Relaxed structures from a DFT study of these cases:
- the reaction AlCl3* + THF(g) → AlCl3(THF)* at a top Al atom (originally bonded to 3 O) on bare α-Al2O3(0001)
- the reaction AlCl3(THF)* + 3 H* (on O) → Al vacancy holding 3 H + AlCl3(THF)(g) at a top Al atom (originally bonded to 3 O) on bare α-Al2O3(0001)
- the reaction Al* + 3 HCl(g) + THF(g) → Al vacancy holding 3 H + AlCl3(THF)(g) at a top Al atom (originally bonded to 3 O) on bare α-Al2O3(0001)
- the etch reaction 1/2 Al2O3(s) + 3 HCl(g) + THF(g) → AlCl3(THF)(g) + 1.5 H2O(g) of bulk Al2O3 (R-3c)
- a top Al atom (originally bonded to 3 O) carrying 3 Cl (the surface has 3 H on its O atoms) on bare α-Al2O3(0001)
- a top Al atom (originally bonded to 3 O) carrying 3 Cl and 1 THF (the surface has 3 H on its O atoms) on bare α-Al2O3(0001)

They can include metastable forms and reference structures, such as a clean host or a free molecule. Learned potentials proposed many of the starting structures, and made any amorphous part.

A slab (Al56C4Cl3H11O85), relaxed in r2SCAN+rVV10 with the first 35 atoms held:
159
Lattice="12.5758 0 0 -6.2879 10.891 0 0 0 27.5" pbc="T T F"
Al 0.001 0 6
Al 8.085 1.556 6
Al 3.594 3.112 6
Al -0.897 4.668 6
Al 7.187 6.224 6
Al 2.696 7.78 6
Al -1.796 9.335 6
O 11.002 0.59 6.137
O 1.299 1.069 6.137
O 3.871 1.453 6.137
O 6.511 2.146 6.137
O 9.383 2.625 6.137
O -0.621 3.009 6.137
O 2.019 3.702 6.137
O 4.892 4.181 6.137
O 7.464 4.565 6.137
O -2.472 5.258 6.137
O 0.401 5.737 6.137
O 2.972 6.121 6.137
O 5.612 6.814 6.137
O -4.091 7.293 6.137
O -1.519 7.677 6.137
O 1.121 8.369 6.137
O 3.994 8.848 6.137
O 6.565 9.233 6.137
O -3.37 9.925 6.137
O -0.498 10.404 6.137
O 2.074 10.789 6.137
Al 5.391 1.038 7.002
Al 0.899 2.594 7.002
Al 8.984 4.149 7.002
Al 4.492 5.705 7.002
Al 0.001 7.261 7.002
Al -4.491 8.817 7.002
Al 3.594 10.373 7.002
Al 2.702 0.517 7.281
Al 10.772 2.077 7.282
Al 6.291 3.63 7.286
Al 1.802 5.191 7.281
Al -2.695 6.741 7.285
Al 5.385 8.295 7.285
Al 0.9 9.855 7.287
O 4.268 0.057 8.286
O 6.794 0.556 8.281
O 9.599 0.926 8.275
O -0.213 1.612 8.278
O 2.297 2.124 8.276
O 5.107 2.482 8.269
O 7.878 3.18 8.277
O 10.399 3.673 8.292
O 0.602 4.048 8.278
O 3.36 4.716 8.291
O 5.885 5.225 8.273
O 8.7 5.614 8.289
O -1.115 6.294 8.277
O 1.398 6.783 8.278
O 4.197 7.153 8.279
O 6.978 7.85 8.279
O -3.087 8.355 8.287
O -0.283 8.713 8.278
O 2.484 9.389 8.286
O 5.003 9.885 8.29
O -4.784 10.284 8.302
Al 8.087 1.558 9.176
Al 3.621 3.095 9.176
Al -0.901 4.696 9.186
Al 7.17 6.219 9.173
Al 2.692 7.766 9.187
Al -1.775 9.338 9.19
Al 6.271 10.889 9.2
Al 0.894 2.601 9.48
Al -4.483 8.823 9.541
Al 5.4 1.04 9.616
Al 8.981 4.149 9.629
Al 4.479 5.702 9.614
Al 0.008 7.27 9.584
Al 3.582 10.352 9.586
O 5.79 6.712 10.446
O 8.378 0.097 10.48
O 11.178 0.448 10.468
O 1.105 1.06 10.526
O 3.871 1.668 10.454
O 6.701 2.05 10.456
O 9.21 2.509 10.456
O -0.564 3.181 10.509
O 2.099 3.556 10.537
O 4.678 4.064 10.453
O 7.469 4.802 10.462
O -2.273 5.135 10.482
O 0.202 5.66 10.482
O 2.955 6.329 10.472
O 8.311 7.242 10.5
O -1.498 7.886 10.48
O 1.288 8.257 10.493
O 3.813 8.741 10.497
O 6.624 9.436 10.531
O -3.229 9.809 10.533
O -0.694 10.297 10.471
Al 10.743 2.046 11.446
Al 2.74 0.549 11.533
Al 6.287 3.641 11.47
Al 1.787 5.208 11.514
Al -2.677 6.741 11.456
Al 5.371 8.249 11.515
Al 0.896 9.877 11.484
Al 12.562 0.001 11.818
Al 8.087 1.589 11.761
Al 3.62 3.116 11.777
Al -0.943 4.693 11.792
Al 7.155 6.188 11.754
Al 2.702 7.759 11.777
Al -1.781 9.364 11.798
Al 0.897 2.607 12.077
Al -4.496 8.819 12.361
O 6.962 0.473 12.601
O 9.605 1.133 12.627
O -0.406 1.566 12.576
O 2.448 2.029 12.592
O 5.124 2.691 12.62
O 7.673 3.107 12.606
O 10.491 3.544 12.588
O 0.593 4.236 12.592
O 3.197 4.646 12.611
O 6.023 5.113 12.576
O 8.715 5.767 12.57
O 4.209 7.31 12.646
O 6.793 7.729 12.608
O -2.917 8.223 12.609
O -0.27 8.939 12.647
O 2.286 9.289 12.634
O 5.153 9.769 12.643
O -4.755 10.484 12.625
O 4.14 0.012 12.653
H 8.398 3.742 12.711
O -1.312 6.209 12.657
O 1.566 6.673 12.656
Al -0.006 7.278 12.734
Al 3.576 10.363 12.754
Al 5.431 1.067 13.061
Al 4.489 5.67 13.057
H -1.85 3.219 13.46
H 8.869 6.039 13.477
H 2.636 0.767 14.621
H 0.35 1.327 14.636
H 1.391 3.94 14.586
Cl 5.685 1.451 15.392
Cl 4.747 5.212 15.398
C 2.298 1.25 15.535
O 2.784 2.67 15.472
C 0.794 1.382 15.631
C 1.635 3.61 15.598
Al 4.433 3.134 15.995
H -0.424 3.157 16.04
H 0.376 0.582 16.241
H 1.981 4.446 16.205
C 0.571 2.764 16.252
H 2.754 0.822 16.429
H 0.712 2.74 17.335
Cl 4.489 3.169 18.095

A slab (Al56C4Cl3H11O85), relaxed in r2SCAN+rVV10 with the first 35 atoms held:
159
Lattice="12.5758 0 0 -6.2879 10.891 0 0 0 27.5" pbc="T T F"
Al 0.001 0 6
Al 8.085 1.556 6
Al 3.594 3.112 6
Al -0.897 4.668 6
Al 7.187 6.224 6
Al 2.696 7.78 6
Al -1.796 9.335 6
O 11.002 0.59 6.137
O 1.299 1.069 6.137
O 3.871 1.453 6.137
O 6.511 2.146 6.137
O 9.383 2.625 6.137
O -0.621 3.009 6.137
O 2.019 3.702 6.137
O 4.892 4.181 6.137
O 7.464 4.565 6.137
O -2.472 5.258 6.137
O 0.401 5.737 6.137
O 2.972 6.121 6.137
O 5.612 6.814 6.137
O -4.091 7.293 6.137
O -1.519 7.677 6.137
O 1.121 8.369 6.137
O 3.994 8.848 6.137
O 6.565 9.233 6.137
O -3.37 9.925 6.137
O -0.498 10.404 6.137
O 2.074 10.789 6.137
Al 5.391 1.038 7.002
Al 0.899 2.594 7.002
Al 8.984 4.149 7.002
Al 4.492 5.705 7.002
Al 0.001 7.261 7.002
Al -4.491 8.817 7.002
Al 3.594 10.373 7.002
Al 2.701 0.516 7.281
Al 10.773 2.078 7.284
Al 6.291 3.63 7.285
Al 1.801 5.191 7.281
Al -2.695 6.74 7.285
Al 5.386 8.295 7.286
Al 0.9 9.855 7.287
O 4.269 0.057 8.286
O 6.793 0.557 8.282
O 9.598 0.926 8.278
O -0.214 1.613 8.28
O 2.296 2.122 8.274
O 5.106 2.483 8.27
O 7.878 3.178 8.277
O 10.4 3.67 8.297
O 0.602 4.047 8.279
O 3.362 4.717 8.289
O 5.886 5.225 8.273
O 8.699 5.612 8.285
O -1.112 6.295 8.274
O 1.4 6.785 8.277
O 4.199 7.153 8.28
O 6.977 7.849 8.28
O -3.087 8.354 8.285
O -0.282 8.714 8.278
O 2.485 9.39 8.288
O 5.002 9.885 8.292
O -4.786 10.283 8.301
Al 12.556 0.001 9.202
Al 8.09 1.559 9.171
Al 3.613 3.095 9.175
Al -0.899 4.698 9.191
Al 7.173 6.218 9.173
Al 2.693 7.768 9.188
Al -1.777 9.338 9.186
Al 0.891 2.6 9.487
Al -4.485 8.821 9.542
Al 5.398 1.037 9.61
Al 8.989 4.145 9.63
Al 4.48 5.704 9.609
Al 0.01 7.269 9.581
Al 3.586 10.354 9.591
O 8.369 0.092 10.481
O 11.173 0.447 10.479
O 1.106 1.051 10.519
O 3.874 1.667 10.457
O 6.701 2.05 10.455
O 9.196 2.506 10.472
O -0.556 3.18 10.525
O 2.115 3.557 10.524
O 4.684 4.064 10.45
O 7.472 4.796 10.459
O -2.271 5.15 10.465
O 0.207 5.661 10.478
O 2.959 6.328 10.47
O 5.794 6.7 10.454
O 8.311 7.236 10.495
O -1.497 7.892 10.472
O 1.289 8.255 10.494
O 3.815 8.738 10.499
O 6.622 9.428 10.532
O -3.229 9.808 10.524
O -0.693 10.299 10.472
Al 6.279 3.642 11.427
Al -2.668 6.746 11.439
Al 2.727 0.544 11.522
Al 10.734 2.064 11.512
Al 1.791 5.205 11.507
Al 5.379 8.24 11.516
Al 0.894 9.866 11.486
Al 8.081 1.561 11.749
Al 3.618 3.111 11.774
Al -0.94 4.69 11.804
Al 7.175 6.171 11.76
Al 2.709 7.755 11.777
Al -1.784 9.36 11.789
Al 6.265 10.889 11.812
Al 0.885 2.605 12.099
Al -4.5 8.817 12.374
O 4.122 0.001 12.648
O 6.951 0.468 12.612
O 9.582 1.119 12.638
O -0.407 1.554 12.58
O 2.446 2.027 12.589
O 5.133 2.689 12.62
O 7.715 3.128 12.557
O 10.516 3.554 12.609
O 0.606 4.241 12.586
O 3.205 4.641 12.606
O 6.042 5.091 12.59
O 8.743 5.772 12.576
O -1.306 6.22 12.644
O 4.217 7.301 12.647
O 6.8 7.712 12.613
O -2.918 8.223 12.601
O -0.272 8.937 12.644
O 2.287 9.284 12.635
O 5.157 9.757 12.648
O -4.762 10.483 12.621
H 9.605 3.877 12.672
O 1.575 6.67 12.656
Al 0.005 7.277 12.735
Al 3.582 10.354 12.762
Al 5.408 1.053 13.041
Al 4.499 5.661 13.051
H 7.477 3.229 13.478
H 8.902 6.095 13.465
H 2.565 0.768 14.65
H 0.278 1.309 14.604
H 1.352 3.96 14.561
Cl 5.622 1.464 15.395
Cl 4.721 5.185 15.404
O 2.697 2.671 15.498
C 2.204 1.255 15.553
C 0.698 1.39 15.606
C 1.548 3.623 15.58
H -0.53 3.172 15.879
Al 4.342 3.125 16.024
H 0.264 0.606 16.228
C 0.445 2.787 16.181
H 1.878 4.45 16.209
H 2.635 0.827 16.46
H 0.509 2.788 17.272
Cl 4.414 3.152 18.12

A slab (Al56C4Cl3H11O85), relaxed in r2SCAN+rVV10 with the first 35 atoms held:
159
Lattice="12.5758 0 0 -6.2879 10.891 0 0 0 27.5" pbc="T T F"
Al 0.001 0 6
Al 8.085 1.556 6
Al 3.594 3.112 6
Al -0.897 4.668 6
Al 7.187 6.224 6
Al 2.696 7.78 6
Al -1.796 9.335 6
O 11.002 0.59 6.137
O 1.299 1.069 6.137
O 3.871 1.453 6.137
O 6.511 2.146 6.137
O 9.383 2.625 6.137
O -0.621 3.009 6.137
O 2.019 3.702 6.137
O 4.892 4.181 6.137
O 7.464 4.565 6.137
O -2.472 5.258 6.137
O 0.401 5.737 6.137
O 2.972 6.121 6.137
O 5.612 6.814 6.137
O -4.091 7.293 6.137
O -1.519 7.677 6.137
O 1.121 8.369 6.137
O 3.994 8.848 6.137
O 6.565 9.233 6.137
O -3.37 9.925 6.137
O -0.498 10.404 6.137
O 2.074 10.789 6.137
Al 5.391 1.038 7.002
Al 0.899 2.594 7.002
Al 8.984 4.149 7.002
Al 4.492 5.705 7.002
Al 0.001 7.261 7.002
Al -4.491 8.817 7.002
Al 3.594 10.373 7.002
Al 2.7 0.513 7.282
Al 10.773 2.077 7.281
Al 6.292 3.632 7.285
Al 1.801 5.191 7.28
Al -2.696 6.743 7.287
Al 5.389 8.294 7.286
Al 0.898 9.855 7.287
O 4.275 0.062 8.281
O 6.796 0.557 8.282
O 9.597 0.928 8.277
O -0.212 1.608 8.282
O 2.298 2.122 8.277
O 5.109 2.485 8.27
O 7.88 3.176 8.273
O 10.402 3.668 8.294
O 0.603 4.045 8.277
O 3.36 4.718 8.29
O 5.885 5.229 8.272
O 8.704 5.607 8.284
O -1.114 6.294 8.277
O 1.398 6.784 8.278
O 4.196 7.155 8.281
O 6.976 7.851 8.28
O -3.088 8.352 8.286
O -0.285 8.714 8.281
O 2.48 9.391 8.289
O 4.993 9.887 8.284
O -4.782 10.285 8.3
Al 8.089 1.561 9.17
Al 3.618 3.096 9.173
Al -0.9 4.696 9.182
Al 7.182 6.225 9.173
Al 2.688 7.768 9.187
Al -1.787 9.342 9.184
Al 6.267 10.874 9.191
Al 0.895 2.594 9.479
Al 5.402 1.037 9.607
Al 8.985 4.152 9.627
Al 4.484 5.71 9.607
Al 0.002 7.272 9.586
Al -4.482 8.82 9.586
Al 3.581 10.355 9.582
O 4.676 4.066 10.448
O 7.456 4.783 10.439
O 8.38 0.1 10.489
O 11.166 0.456 10.474
O 1.111 1.054 10.536
O 3.879 1.669 10.457
O 6.704 2.052 10.454
O 9.2 2.514 10.469
O -0.555 3.176 10.514
O 2.108 3.551 10.533
O -2.263 5.129 10.48
O 0.214 5.655 10.474
O 2.96 6.33 10.472
O 5.794 6.71 10.455
O 8.311 7.211 10.485
O -1.502 7.888 10.488
O 1.288 8.256 10.496
O 3.812 8.746 10.498
O 6.592 9.455 10.5
O -3.198 9.828 10.501
O -0.682 10.304 10.473
Al 6.273 3.648 11.414
Al 2.74 0.531 11.512
Al 10.743 2.057 11.457
Al 1.798 5.209 11.511
Al -2.688 6.737 11.483
Al 5.39 8.254 11.497
Al 0.897 9.876 11.486
Al 8.091 1.587 11.756
Al 3.617 3.109 11.776
Al -0.915 4.704 11.78
Al 7.187 6.175 11.753
Al 2.711 7.762 11.777
Al -1.786 9.359 11.773
Al 6.276 10.881 11.799
Al 0.898 2.598 12.073
O 6.965 0.481 12.614
O 9.6 1.143 12.641
O -0.405 1.557 12.576
O 2.451 2.015 12.588
O 5.131 2.69 12.618
O 7.701 3.149 12.561
O 10.506 3.572 12.585
O 0.611 4.231 12.589
O 3.209 4.643 12.61
O 6.038 5.095 12.572
O 8.725 5.801 12.596
O -1.289 6.214 12.642
O 4.222 7.314 12.639
O 6.794 7.715 12.623
O -2.906 8.235 12.625
O -0.272 8.95 12.644
O 2.292 9.294 12.633
O 5.163 9.765 12.645
O -4.761 10.472 12.643
H 8.935 4.86 12.695
O 1.576 6.675 12.656
Al 0.005 7.29 12.735
Al -4.492 8.801 12.693
Al 3.586 10.368 12.725
O -2.162 10.889 12.654
Al 5.415 1.054 13.029
Al 4.504 5.673 13.036
H 7.427 3.222 13.475
H -1.859 3.268 13.47
H 2.657 0.795 14.625
H 0.366 1.335 14.604
H 1.382 3.957 14.571
Cl 5.696 1.509 15.385
Cl 4.758 5.227 15.396
C 2.3 1.274 15.534
O 2.772 2.695 15.473
C 0.794 1.391 15.606
C 1.614 3.628 15.586
H -0.446 3.155 15.993
Al 4.413 3.165 16.01
H 0.373 0.584 16.206
C 0.548 2.77 16.224
H 1.946 4.464 16.2
H 2.745 0.851 16.437
H 0.67 2.748 17.309
Cl 4.458 3.184 18.108

A slab (Al56C4Cl3H11O85), relaxed in r2SCAN+rVV10 with the first 35 atoms held:
159
Lattice="12.5758 0 0 -6.2879 10.891 0 0 0 27.5" pbc="T T F"
Al 0.001 0 6
Al 8.085 1.556 6
Al 3.594 3.112 6
Al -0.897 4.668 6
Al 7.187 6.224 6
Al 2.696 7.78 6
Al -1.796 9.335 6
O 11.002 0.59 6.137
O 1.299 1.069 6.137
O 3.871 1.453 6.137
O 6.511 2.146 6.137
O 9.383 2.625 6.137
O -0.621 3.009 6.137
O 2.019 3.702 6.137
O 4.892 4.181 6.137
O 7.464 4.565 6.137
O -2.472 5.258 6.137
O 0.401 5.737 6.137
O 2.972 6.121 6.137
O 5.612 6.814 6.137
O -4.091 7.293 6.137
O -1.519 7.677 6.137
O 1.121 8.369 6.137
O 3.994 8.848 6.137
O 6.565 9.233 6.137
O -3.37 9.925 6.137
O -0.498 10.404 6.137
O 2.074 10.789 6.137
Al 5.391 1.038 7.002
Al 0.899 2.594 7.002
Al 8.984 4.149 7.002
Al 4.492 5.705 7.002
Al 0.001 7.261 7.002
Al -4.491 8.817 7.002
Al 3.594 10.373 7.002
Al 2.697 0.516 7.285
Al 10.777 2.076 7.283
Al 6.291 3.632 7.284
Al 1.801 5.188 7.284
Al -2.696 6.743 7.284
Al 5.39 8.296 7.282
Al 0.899 9.854 7.283
O 4.28 0.067 8.279
O 6.796 0.559 8.282
O 9.595 0.929 8.275
O -0.209 1.614 8.287
O 2.305 2.121 8.294
O 5.106 2.486 8.279
O 7.872 3.172 8.282
O 10.395 3.669 8.286
O 0.611 4.046 8.287
O 3.368 4.72 8.292
O 5.887 5.226 8.272
O 8.702 5.597 8.276
O -1.113 6.29 8.282
O 1.395 6.786 8.277
O 4.197 7.156 8.276
O 6.973 7.849 8.27
O -3.086 8.346 8.28
O -0.291 8.718 8.286
O 2.476 9.394 8.28
O 4.991 9.894 8.275
O -4.778 10.281 8.29
Al 8.091 1.556 9.173
Al 3.614 3.106 9.193
Al -0.899 4.679 9.181
Al 7.184 6.225 9.151
Al 2.691 7.773 9.174
Al -1.801 9.346 9.18
Al 6.278 10.876 9.181
Al 0.902 2.595 9.539
Al 5.401 1.039 9.576
Al 8.98 4.148 9.618
Al 4.483 5.708 9.606
Al 0.001 7.267 9.577
Al -4.489 8.818 9.605
Al 3.586 10.363 9.571
O 5.794 6.713 10.442
O 8.304 7.179 10.442
O 8.382 0.102 10.483
O 11.17 0.462 10.47
O 1.118 1.018 10.524
O 3.908 1.656 10.497
O 6.685 2.035 10.482
O 9.209 2.511 10.456
O -0.587 3.201 10.494
O 2.151 3.569 10.538
O 4.695 4.075 10.468
O 7.46 4.787 10.456
O -2.278 5.13 10.479
O 0.205 5.663 10.494
O 2.957 6.333 10.46
O -1.509 7.881 10.485
O 1.282 8.259 10.484
O 3.806 8.76 10.473
O 6.571 9.455 10.467
O -3.184 9.819 10.471
O -0.68 10.325 10.494
Al 10.767 2.052 11.426
Al -2.709 6.737 11.421
Al 2.711 0.504 11.508
Al 6.297 3.665 11.459
Al 1.803 5.207 11.513
Al 5.399 8.282 11.462
Al 0.898 9.861 11.482
Al 7.164 6.213 11.711
Al 8.111 1.587 11.754
Al 3.627 3.137 11.8
Al -0.934 4.69 11.775
Al 2.703 7.771 11.75
Al -1.83 9.317 11.772
Al 6.295 10.873 11.783
Al 0.926 2.596 12.362
O 8.71 5.747 12.546
O 6.988 0.473 12.624
Al 5.393 1.029 12.648
O 9.618 1.14 12.63
O -0.402 1.542 12.595
O 2.499 2.003 12.617
O 5.156 2.705 12.641
O 7.707 3.128 12.58
O 10.517 3.54 12.615
H 8.441 3.762 12.615
O 0.599 4.254 12.614
O 3.228 4.673 12.638
O 6.049 5.133 12.608
O 1.576 6.682 12.639
O 4.223 7.356 12.578
O 6.799 7.727 12.602
O -2.968 8.203 12.616
O -0.292 8.926 12.624
O 2.29 9.297 12.619
O 5.173 9.768 12.632
O -4.762 10.445 12.626
O -2.194 10.842 12.643
O -1.329 6.206 12.651
Al -0.007 7.265 12.7
Al 3.593 10.362 12.7
Al 4.508 5.739 13.025
Al -4.52 8.807 13.015
H -1.74 3.168 13.441
H 8.88 6.065 13.431
H 6.715 3.714 14.512
H 8.826 2.634 14.675
H -2.716 5.182 14.85
O 7.851 5.214 15.418
Cl 4.793 6.17 15.397
Cl -4.728 8.453 15.412
C 7.235 3.832 15.46
C 8.422 2.92 15.647
C 9.295 5.121 15.783
Al 6.832 6.612 15.982
H 8.131 2.012 16.177
H 6.562 3.834 16.319
H 10.434 3.394 16.389
C 9.412 3.77 16.445
H -3.057 5.972 16.427
H 9.12 3.837 17.496
Cl 6.9 6.555 18.084

A slab (Al56C4Cl3H11O85), relaxed in r2SCAN+rVV10 with the first 35 atoms held:
159
Lattice="12.5758 0 0 -6.2879 10.891 0 0 0 27.5" pbc="T T F"
Al 0.001 0 6
Al 8.085 1.556 6
Al 3.594 3.112 6
Al -0.897 4.668 6
Al 7.187 6.224 6
Al 2.696 7.78 6
Al -1.796 9.335 6
O 11.002 0.59 6.137
O 1.299 1.069 6.137
O 3.871 1.453 6.137
O 6.511 2.146 6.137
O 9.383 2.625 6.137
O -0.621 3.009 6.137
O 2.019 3.702 6.137
O 4.892 4.181 6.137
O 7.464 4.565 6.137
O -2.472 5.258 6.137
O 0.401 5.737 6.137
O 2.972 6.121 6.137
O 5.612 6.814 6.137
O -4.091 7.293 6.137
O -1.519 7.677 6.137
O 1.121 8.369 6.137
O 3.994 8.848 6.137
O 6.565 9.233 6.137
O -3.37 9.925 6.137
O -0.498 10.404 6.137
O 2.074 10.789 6.137
Al 5.391 1.038 7.002
Al 0.899 2.594 7.002
Al 8.984 4.149 7.002
Al 4.492 5.705 7.002
Al 0.001 7.261 7.002
Al -4.491 8.817 7.002
Al 3.594 10.373 7.002
Al 2.698 0.513 7.284
Al 10.775 2.075 7.279
Al 6.289 3.63 7.287
Al 1.802 5.191 7.285
Al -2.694 6.744 7.282
Al 5.387 8.296 7.284
Al 0.898 9.854 7.286
O 4.269 0.071 8.286
O 6.792 0.562 8.282
O 9.595 0.931 8.272
O -0.212 1.611 8.282
O 2.304 2.113 8.293
O 5.099 2.485 8.286
O 7.88 3.177 8.272
O 10.406 3.668 8.295
O 0.609 4.041 8.279
O 3.371 4.712 8.31
O 5.885 5.223 8.283
O 8.71 5.609 8.272
O -1.111 6.29 8.275
O 1.399 6.782 8.274
O 4.198 7.151 8.276
O 6.972 7.854 8.274
O -3.091 8.35 8.277
O -0.289 8.711 8.273
O 2.475 9.394 8.281
O 4.989 9.89 8.278
O -4.789 10.285 8.296
Al 8.092 1.56 9.165
Al 3.608 3.09 9.21
Al -0.887 4.696 9.184
Al 7.192 6.24 9.16
Al 2.69 7.769 9.177
Al -1.794 9.34 9.17
Al 6.26 10.876 9.191
Al 0.897 2.589 9.491
Al 5.397 1.028 9.618
Al 9.015 4.152 9.607
Al 4.483 5.707 9.614
Al -0.001 7.268 9.585
Al -4.491 8.826 9.589
Al 3.573 10.36 9.582
O 7.492 4.812 10.403
O 5.797 6.708 10.447
O -0.689 10.285 10.448
O 8.36 0.112 10.47
O 11.154 0.463 10.468
O 1.104 1.043 10.536
O 3.92 1.678 10.545
O 6.679 2.074 10.456
O 9.186 2.518 10.465
O -0.556 3.175 10.522
O 2.126 3.541 10.531
O 4.704 4.026 10.503
O -2.258 5.13 10.476
O 0.218 5.649 10.47
O 2.96 6.322 10.464
O 8.301 7.213 10.476
O -1.516 7.88 10.474
O 1.284 8.255 10.482
O 3.8 8.748 10.471
O 6.572 9.456 10.491
O -3.209 9.827 10.477
Al 6.363 3.721 11.285
Al 2.72 0.511 11.525
Al 10.721 2.055 11.462
Al 1.807 5.197 11.509
Al -2.698 6.731 11.474
Al 5.375 8.271 11.478
Al 0.88 9.871 11.461
Al -1.805 9.332 11.74
Al 8.054 1.577 11.757
Al -0.914 4.704 11.783
Al 7.174 6.195 11.754
Al 2.697 7.773 11.758
Al 6.257 10.882 11.8
Al 3.628 3.069 11.862
Al 0.87 2.597 12.107
O 7.59 3.12 12.527
O 6.004 5.064 12.519
O 6.917 0.471 12.564
O 9.564 1.149 12.642
O -0.434 1.552 12.581
O 2.414 1.996 12.602
O 10.484 3.58 12.582
O 0.613 4.237 12.595
O 3.23 4.637 12.597
O 8.709 5.797 12.584
O -1.295 6.217 12.636
O 1.576 6.676 12.645
O 4.213 7.342 12.594
O 6.776 7.717 12.626
O -2.926 8.219 12.61
O -0.289 8.941 12.63
O 2.275 9.304 12.614
O 5.137 9.772 12.637
O -4.786 10.457 12.643
O -2.199 10.839 12.615
H 8.948 4.867 12.709
Al 0.004 7.284 12.768
Al -4.504 8.794 12.752
Al 3.564 10.377 12.773
Al 4.496 5.722 13.045
O 4.939 2.575 13.192
Al 5.402 0.825 13.253
H 7.467 3.299 13.466
H 10.676 3.285 13.476
H 2.824 0.864 14.667
H 0.61 1.652 14.673
H 1.857 4.134 14.759
Al 4.914 3.081 14.905
Cl 4.56 5.397 15.251
Cl 5.452 0.664 15.448
C 2.537 1.366 15.585
O 3.178 2.73 15.578
C 1.052 1.617 15.669
Cl 6.911 3.417 15.693
C 2.088 3.745 15.752
H 0.563 0.816 16.225
H 0.004 3.471 16.186
C 0.954 2.967 16.366
H 2.483 4.523 16.394
H 2.938 0.865 16.463
H 1.094 2.868 17.445

A slab (Al56C4Cl3H11O85), relaxed in r2SCAN+rVV10 with the first 35 atoms held:
159
Lattice="12.5758 0 0 -6.2879 10.891 0 0 0 27.5" pbc="T T F"
Al 0.001 0 6
Al 8.085 1.556 6
Al 3.594 3.112 6
Al -0.897 4.668 6
Al 7.187 6.224 6
Al 2.696 7.78 6
Al -1.796 9.335 6
O 11.002 0.59 6.137
O 1.299 1.069 6.137
O 3.871 1.453 6.137
O 6.511 2.146 6.137
O 9.383 2.625 6.137
O -0.621 3.009 6.137
O 2.019 3.702 6.137
O 4.892 4.181 6.137
O 7.464 4.565 6.137
O -2.472 5.258 6.137
O 0.401 5.737 6.137
O 2.972 6.121 6.137
O 5.612 6.814 6.137
O -4.091 7.293 6.137
O -1.519 7.677 6.137
O 1.121 8.369 6.137
O 3.994 8.848 6.137
O 6.565 9.233 6.137
O -3.37 9.925 6.137
O -0.498 10.404 6.137
O 2.074 10.789 6.137
Al 5.391 1.038 7.002
Al 0.899 2.594 7.002
Al 8.984 4.149 7.002
Al 4.492 5.705 7.002
Al 0.001 7.261 7.002
Al -4.491 8.817 7.002
Al 3.594 10.373 7.002
Al 2.695 0.52 7.282
Al 10.78 2.077 7.283
Al 6.29 3.632 7.285
Al 1.796 5.185 7.282
Al -2.696 6.739 7.284
Al 5.393 8.298 7.282
Al 0.899 9.855 7.276
O 4.275 0.068 8.274
O 6.791 0.564 8.277
O 9.598 0.93 8.271
O -0.21 1.616 8.276
O 2.297 2.121 8.277
O 5.105 2.496 8.284
O 7.864 3.181 8.28
O 10.386 3.672 8.284
O 0.609 4.043 8.277
O 3.376 4.728 8.289
O 5.89 5.231 8.284
O 8.699 5.6 8.285
O -1.115 6.289 8.283
O 1.403 6.78 8.278
O 4.209 7.157 8.28
O 6.971 7.84 8.286
O -3.091 8.336 8.279
O -0.288 8.711 8.279
O 2.484 9.394 8.277
O 4.996 9.889 8.281
O -4.778 10.27 8.286
Al 0.003 -0.001 9.176
Al 8.09 1.57 9.151
Al 3.589 3.11 9.181
Al -0.899 4.666 9.178
Al 7.191 6.219 9.176
Al 2.705 7.771 9.155
Al -1.807 9.337 9.151
Al 5.382 1.065 9.596
Al 0.894 2.595 9.564
Al 8.982 4.155 9.632
Al 4.497 5.701 9.587
Al -0.008 7.238 9.593
Al -4.496 8.812 9.6
Al 3.616 10.37 9.589
O 8.365 0.108 10.432
O 11.197 0.475 10.447
O 9.197 2.508 10.446
O 1.307 8.266 10.434
O -0.682 10.298 10.432
O 1.117 0.995 10.492
O 3.869 1.678 10.451
O 6.697 2.011 10.497
O -0.611 3.203 10.483
O 2.165 3.584 10.499
O 4.709 4.088 10.493
O 7.462 4.784 10.484
O -2.278 5.149 10.482
O 0.206 5.626 10.459
O 2.984 6.332 10.474
O 5.774 6.709 10.494
O 8.311 7.187 10.476
O -1.491 7.903 10.498
O 3.785 8.759 10.501
O 6.565 9.443 10.48
O -3.186 9.811 10.462
Al 0.899 9.862 11.187
Al 10.76 2.045 11.418
Al 2.719 0.52 11.465
Al 6.307 3.626 11.5
Al 1.768 5.199 11.473
Al -2.67 6.745 11.455
Al 5.386 8.312 11.491
Al 8.112 1.564 11.736
Al 2.682 7.782 11.738
Al -1.797 9.342 11.739
Al 3.62 3.103 11.767
Al -0.939 4.695 11.768
Al 7.188 6.21 11.753
Al 6.276 10.885 11.763
O 9.616 1.089 12.554
O -0.413 1.532 12.619
O 2.494 1.997 12.622
Al 0.912 2.595 12.58
O 5.136 2.667 12.63
O 7.682 3.055 12.629
O 10.492 3.538 12.579
O 0.586 4.259 12.63
O 3.181 4.639 12.615
O 6.059 5.125 12.639
O 8.733 5.77 12.575
O 1.534 6.699 12.558
O 4.189 7.384 12.646
O 6.809 7.75 12.621
O -2.904 8.237 12.638
O 5.149 9.788 12.644
O -4.76 10.477 12.601
O -2.15 10.877 12.559
O 6.954 0.384 12.658
H 8.43 3.664 12.726
Al 4.476 5.714 12.735
O -1.292 6.222 12.652
O -0.207 8.941 12.659
O 2.243 9.355 12.662
Al -4.482 8.834 12.885
Al 5.347 1.055 13.13
Al 0.009 7.213 13.132
Al 3.635 10.402 13.127
H 10.665 3.238 13.473
H 8.934 5.923 13.498
Al 0.897 9.859 13.864
H 6.966 5.971 14.921
H 5.821 8.065 14.869
H -4.535 9.062 14.88
Cl 5.722 0.27 15.212
Cl 0.493 7.923 15.215
Cl 2.79 10.464 15.215
H -3.406 6.763 15.317
C 6.39 7.911 15.786
C 7.051 6.515 15.863
C -4.991 8.847 15.896
C 8.519 6.829 16.204
H -5.184 9.831 16.321
H 6.592 5.907 16.641
H 5.733 8.081 16.639
O -4.035 8.182 16.666
H 8.946 6.207 16.988
